* chalcopyrite CuInTe2 (1 1 0), terminated by Te over CuIn, from the bulk band edges: hybrid DFT (HSE06) CBM depth below vacuum 4.12 eV